According to ωB97M-V//r2SCAN+rVV10 with a CCSD(T) cluster correction, the reaction GeCl2(g) + H* → GeHCl2* (insertion in a surface bond) at a surface Ge atom on H-covered Ge(001)-2×1 (2.56 nm² cell) (remark: not checked against measurements) has an activation energy with respect to the adsorbed reactant of 1.34 eV, an ETS − E(separated reactants) of 0.67 eV, a ΔE‡_rev of 1.81 eV and a maximum uphill energy along the reaction pathway, from any state to any later one of 1.34 eV. At the HSE06-D3(BJ)//r2SCAN+rVV10 with a ωB97M-V cluster correction level, the etch step (*O)Si(OH)3 + H2O(g) → *OH + Si(OH)4(g) (H2O breaking the last Si-O back bond; once the site has reacted with 2 H2O) on a-SiO2 (1.4 free OH nm⁻²) (at the Si that starts bonded to O at 1.61, O at 1.63, O at 1.63 and O at 1.63 Å, whose 1.63 Å bond breaks, 1.45 nm² cell) (remark: r2SCAN+rVV10 missed its lab check on barriers; one patch of a glass that a learned potential made; one site of one small amorphous model; the reference surface relaxed to a lower form; the surface is metastable, as it has a lower form) shows a reaction barrier measured from the adsorbed initial state of 1.64 eV, an energy of the transition state with respect to the infinitely separated reactants of 0.98 eV, a backward barrier from the surface-bound products of 1.16 eV and an overall activation energy (maximum energy rise from any state to any later state, desorption included) of 1.64 eV. At the RPBE//r2SCAN+rVV10 level, the reaction H2(g) + C2H5* → H* + C2H6(g) (exchange with a surface group; the molecule's H atom bonds to the surface group's C atom, and the rest of the molecule stays on the surface) at a surface Ga atom on otherwise unpassivated GaN(10-10) surface (a neighbouring N bears H, 1.32 nm² cell) (remark: not checked against measurements) shows an activation energy with respect to the adsorbed reactant of 1.17 eV, an ETS − E(separated reactants) of 1.22 eV, a backward barrier from the adsorbed products of 1.08 eV and an overall activation energy, largest rise from any state to a later one, with desorption included of 1.22 eV. At the HSE06-D3(BJ)//r2SCAN+rVV10 level, the etch step COF2(g) → COF (on 1 Al and 1 O) + F (on 1 Al), with the surface's Al-Al, Al-O and Al-O parted (COF2 breaking its C-F bond) on pristine α-Al2O3(0001) (1.37 nm² cell) (remark: not checked against measurements; a higher saddle may lie on the way; a lower path may exist) shows a reaction barrier measured from the adsorbed initial state of 0.62 eV, an energy of the transition state with respect to the infinitely separated reactants of -0.26 eV and a backward activation energy Ea,b of 2.36 eV. At the HSE06-D3(BJ)//r2SCAN+rVV10 level, the etch step (*N)2SiF2 + HF(g) + H2O(g) → (*N)SiF3 + *NH + H2O(g) (HF breaking the Si-N back bond, with H2O as the proton's relay; once the site has reacted with 1 HF; the site also has a dative bond to *NH2) on β-Si3N4(0001) with 6.0 × 10¹⁴ OH/cm² and 6.0 × 10¹⁴ NH/cm² (1.50 nm² cell) (remark: r2SCAN+rVV10 missed its lab check on barriers; a lower path may exist; the saddle may be that of another motion; the surface is metastable, as it has a lower form) shows a reaction barrier measured from the adsorbed initial state of 1.55 eV, an energy of the transition state with respect to the infinitely separated reactants of 0.14 eV, a backward barrier from the surface-bound products of 1.28 eV and an overall activation energy (maximum energy rise from any state to any later state, desorption included) of 1.55 eV. According to RPBE//r2SCAN+rVV10, the reaction Si-H* + Ni(acac)2 → Si-Ni(acac)* + Hacac (ligand exchange on a hydrogen-ended surface) on H-covered Si(100)-(2×1) at 1 ML (one H per dimer atom) (1.18 nm² cell) (remark: not checked against measurements; a structure isn't fully relaxed; crowded by its periodic images) has an activation energy with respect to the adsorbed reactant of 1.43 eV, an ETS − E(separated reactants) of 1.88 eV and a backward barrier from the adsorbed products of 0.64 eV.